DFT results

monoclinic Bi4Sb4Te11Se in #6 was studied in PBEsol+D3 (remark: doubtful: it includes the strain energy of another functional's geometry), where its energy of mixing from BiSbTe3 and BiSbSe3 in the C2/m structure equals 7.372 meV/atom.
Within HSE, monoclinic Bi4Sb4Te5Se7 in #10 (remark: doubtful: it includes the strain energy of another functional's geometry) is found to have an energy of mixing from BiSbTe3 and BiSbSe3 in the C2/m structure of -1.178 meV/atom.